We ran rev-vdW-DF2 on a sheet of PbC2O4 (P-1, #2) (2 layers thick) and found that its computed band gap is 2.86 eV.

When NaMnSb(100) (P4/nmm, #129) (10.8-Å-thick slab) is calculated with LDA (remark: not the ground state), the computed band gap is 0.00 eV.

We ran HSE06 on a sheet of InAlSe2 and found that its computed band gap is 2.48 eV.

As measured, CuGaSe2 (I-42d) has a band gap of 1.68 eV (chalcopyrite). We ran LDA on chalcopyrite CuGaSe2 (I-42d, #122) and found that its computed band gap is 0.20 eV.